Calculations on Na2NiSn2O6 (space group C2/m) with r2SCAN+U yield a heat of formation of -1.84 eV/atom.